DFT results

## (101)-oriented α-cristobalite SiO2 with a single-silanol surface concentration of 4.9 × 10¹⁴ cm⁻², C atom (in C3H9OSi; bonded to 3 H and O) of the adsorbed product of the step O-SiMe3* + H2O2 → O-SiMe2(OMe)* + H2O (earlier: SiMe3(NMe2) binds at O-H and loses NMe2 as HNMe2), 0.61 nm⁻² coverage
PBEsol ΔSCF on r2SCAN+rVV10 geometries results
remark: its lab check passed, but had no case like this; the product may have lower forms
core-level C 1s binding energy (from the vacuum level of the adsorbate-free surface, calibrated to one measured line): 292.13 eV

## clean Ru(0001) surface, C atom (bonded to 2 H, N and C; C-N 1.47 Å, C-C 1.52 Å; one of 3 alike) of intact adsorbed Hf(NEtMe)4, 0.63 nm⁻² coverage
PBEsol ΔSCF on r2SCAN+rVV10 geometries results
remark: its lab check passed, but had no case like this
core-level C 1s binding energy (from the Fermi level, calibrated to one measured line): 285.34 eV